Computed values

| compound | symmetry | theory | remark | highest optical phonon frequency at Γ [cm^-1] |
|---|---|---|---|---|
| cubic Cu2Au | Fd-3m | EAM (force field) | without LO-TO splitting | 371 |